- HfO2(001) (monoclinic, hydroxylated, bridging OH at 7.6 nm⁻²), F atom (in C4HF6; bonded to C, and to Hf of the surface) of reacted hexafluorobutadiene (turned into C4HF6 (with H from the slab, on Hf and O)), coverage 0.95 per nm²: HSE06 ΔSCF on r²SCAN+rVV10 geometries (remark: its lab check passed, but had no case like this; other products may be lower) BE(F 1s) relative to E_vac of the surface prior to adsorption (single-line experimental calibration) 692.09 eV